DFT results

With PBE, we obtain for Li₂TeO₃ (lithium tellurite) (Cc, No. 9) ((100) in-plane biaxial strain of -0.5%) (remark: doubtful) a hole eff. mass (directional harmonic avg.) of 2.011 m_e.
With r2SCAN, we obtain for Sr₂HfTiO₆ (Amm2, No. 38) (-1.2% uniaxial deformation along [100]) a hole eff. mass (directional harmonic avg.) of 1.325 m_e, an E_strain of 1.782 meV atom⁻¹ and a stress along the uniaxial loading direction (positive for tension) of -3.508 GPa.
With PBEsol, we obtain for MgGe₃Zn₂O₆ (P3m1, No. 156) (remark: doubtful) a hole eff. mass (directional harmonic avg.) of 0.964 m_e.
With r2SCAN, we obtain for beta-lithium phosphate (Pmn2₁, No. 31) a hole eff. mass (directional harmonic avg.) of 3.326 m_e.
Calculations on VCl2 (C2/m) (-3% biaxial strain in the (001) plane) with PBE+D3(BJ) (remark: doubtful) yield a hole eff. mass (directional harmonic avg.) of 5.990 m_e.
With GLLB-SC, we obtain for Si₃N₄ (silicon nitride) (Fd3̄m, No. 227) (lattice fixed to that of Ge₃N₄) (remark: doubtful) a hole eff. mass (directional harmonic avg.) of 0.933 m_e.
With PBE, we obtain for Ga₄AlPAs₄ (Cm, No. 8) a hole eff. mass (directional harmonic avg.) of 0.153 m_e.
Calculations on zhangpeishanite (BaFCl) (+0.5% uniaxial deformation along [110]) with PBE yield a hole eff. mass (directional harmonic avg.) of 1.702 m_e, an E_strain of 0.078 meV atom⁻¹ and a stress along the uniaxial loading direction (positive for tension) of 0.232 GPa.
Calculations on Ge2Si (I-4m2) (+2% biaxial strain in the (110) plane, other dimensions held) with GLLB-SC yield a hole eff. mass (directional harmonic avg.) of 0.101 m_e.
Calculations on alpha-tin monoselenide (Pnma, No. 62) ([001]–[100] shear strain: +1.5%) with LDA yield a hole eff. mass (directional harmonic avg.) of 0.246 m_e. In experiments on unstrained SnSe (orthorhombic, distorted NaCl, Pnma), the hole mass is 0.15 m_e.
Calculations on MgGeO₃ (magnesium metagermanate) (P4mm, No. 99) (at a pressure of 1.5 GPa) with revPBE+D3(BJ) (remark: doubtful) yield a hole eff. mass (directional harmonic avg.) of 1.181 m_e.
Calculations on marcasite-type RuP2 (Pnnm) (+1% uniaxial strain along [100]) with TPSS yield a hole eff. mass (directional harmonic avg.) of 0.259 m_e.
With PBE, we obtain for ordered Ge₀.₂Si₀.₈C (I4̄, No. 82) a hole eff. mass (directional harmonic avg.) of 0.471 m_e.
With PBEsol, we obtain for SnGeSi₂O₈ (Pm, No. 6) ((001) in-plane biaxial strain of +0.75%) a hole eff. mass (directional harmonic avg.) of 1.328 m_e, an E_strain of 1.227 meV atom⁻¹ and an average of the two in-plane principal stresses (tension taken as positive) of 2.841 GPa.
With AM05, we obtain for cubic rubidium manganese fluoride ((001) in-plane biaxial strain of -2%) a hole eff. mass (directional harmonic avg.) of 2.781 m_e, a largest atomic spin magnetic moment of 4.479 Bohr magnetons, an E_strain of 5.401 meV atom⁻¹ and an average of the two in-plane principal stresses (tension taken as positive) of -2.794 GPa.
With r2SCAN+rVV10, we obtain for PbGeSi2O8 (P3m1) a hole eff. mass (directional harmonic avg.) of 2.304 m_e.
With PBEsol, we obtain for TaVO₅ (P2₁/m, No. 11) (at a pressure of 6 GPa) a hole eff. mass (directional harmonic avg.) of 2.474 m_e.
With PBE, we obtain for ordered Ge₀.₅Si₀.₅O₂ (P6₃, No. 173) (at a pressure of 6 GPa) a hole eff. mass (directional harmonic avg.) of 2.047 m_e.
With PBEsol, we obtain for Na₂H₂OTe (Pm, No. 6) a hole eff. mass (directional harmonic avg.) of 1.049 m_e.
Calculations on a 2D slab of WMo₂S₆ (+1.2% in-plane biaxial strain) with GFN1-xTB (tight binding) yield a hole eff. mass (directional harmonic avg.) of 1.182 m_e, an E_strain of 3.158 meV atom⁻¹ and a mean normal membrane stress (tension positive) of 1.349 N/m.
With r2SCAN, we obtain for Mg₂Cd₃ZnTe₆ (C222, No. 21) (+0.5% uniaxial deformation along [100]) a hole eff. mass (directional harmonic avg.) of 0.323 m_e, an E_strain of 0.063 meV atom⁻¹ and a stress along the uniaxial loading direction (positive for tension) of 0.138 GPa.
With LDA, we obtain for Cd₂Zn₃SeTe₄ (R3m, No. 160) (-1.6% uniaxial deformation along [11̄00]) a hole eff. mass (directional harmonic avg.) of 0.199 m_e.
With PBEsol, we obtain for Sr₂MnO₄ (I4/mmm, No. 139) (-1% uniaxial deformation along [110]) (remark: doubtful) a hole eff. mass (directional harmonic avg.) of 3.073 m_e.
With r2SCAN, we obtain for ordered MgS₀.₅Se₀.₅ (Cm, No. 8) a hole eff. mass (directional harmonic avg.) of 0.777 m_e.
Calculations on Sn2GeSiO8 (C2) (-0.5% biaxial strain in the (001) plane) with PBEsol (remark: doubtful) yield a hole eff. mass (directional harmonic avg.) of 6.223 m_e.
Calculations on CsRbPb2Br6 (P4/mmm) with r2SCAN yield a hole eff. mass (directional harmonic avg.) of 0.163 m_e.
Calculations on aragonite-type barium carbonate with LDA yield a hole eff. mass (directional harmonic avg.) of 3.402 m_e.
With GFN1-xTB (tight binding), we obtain for 15R-SiC (R3m) a hole eff. mass (directional harmonic avg.) of 0.917 m_e. Measurements on SiC (6H, P63mc) find a hole mass of 1 m_e (single overall value).
With PBE+D3(BJ), we obtain for ordered In₀.₇₅Ga₀.₂₅Se (P3m1, No. 156) ((101̄0) in-plane biaxial strain of +1%) (remark: doubtful: the gap is so narrow that the bands may be inverted) a hole eff. mass (directional harmonic avg.) of 0.114 m_e.
With mBJ, we obtain for InAlO₃ (R3̄c, No. 167) a hole eff. mass (directional harmonic avg.) of 4.149 m_e.
Calculations on Na2TaNbO6 (R-3) (-3% uniaxial strain along [0001], other dimensions held) with LDA (remark: doubtful) yield a hole eff. mass (directional harmonic avg.) of 4.427 m_e.
With PBEsol, we obtain for cubic BaTiO3 (Pm-3m) (-1.5% biaxial strain in the (110) plane) a hole eff. mass (directional harmonic avg.) of 1.109 m_e, an E_strain of 7.268 meV atom⁻¹ and an average of the two in-plane principal stresses (tension taken as positive) of -6.159 GPa.